Computed values

r2SCAN meta-GGA gives Fr2SbIBr4 (I4mm) a minimum optical phonon frequency ω$_{min}$ at the Γ point (imaginary modes negative) of 24.69 cm-1, an average high-frequency dielectric constant of 3.242, a static refractive index n(0) averaged over directions of 1.801 and a birefringence (n$_e$ − n$_o$) of -0.112.

r2SCAN+D4 predicts that Cu2GaAlO4 (P-6m2) has a minimum optical phonon frequency ω$_{min}$ at the Γ point (imaginary modes negative) of 35.72 cm-1, an average high-frequency dielectric constant of 5.374 and a static refractive index n(0) averaged over directions of 2.318.

HSE06 hybrid DFT predicts that trigonal HfNbSi$_2$C$_4$ (P3m1, No. 156) has a minimum optical phonon frequency ω$_{min}$ at the Γ point (imaginary modes negative) of 61.14 cm-1.

MACE-MPA-0 (machine-learned potential) gives tetragonal Sc$_2$O (P4/nmm, No. 129) a minimum optical phonon frequency ω$_{min}$ at the Γ point (imaginary modes negative) of 128.3 cm-1.

DFT-LDA gives rhombohedral Ba$_4$As$_2$BrI (R$\bar{3}$m, No. 166) a minimum optical phonon frequency ω$_{min}$ at the Γ point (imaginary modes negative) of 35.33 cm-1.

r2SCAN meta-GGA gives tetragonal Mg$_2$Hf$_2$Zr (I4/mmm, No. 139) a minimum optical phonon frequency ω$_{min}$ at the Γ point (imaginary modes negative) of 74.79 cm-1.

PET-OMAD-S (machine-learned potential) gives tetragonal CaRuAl$_2$ (P4/mmm, No. 123) a minimum optical phonon frequency ω$_{min}$ at the Γ point (imaginary modes negative) of 144.4 cm-1.

HSE06 hybrid DFT gives orthorhombic Ga$_3$PN$_2$ (Cmc2$_1$, No. 36) (constrained to the Ga$_3$AsN$_2$ lattice) a minimum optical phonon frequency ω$_{min}$ at the Γ point (imaginary modes negative) of 118.0 cm-1.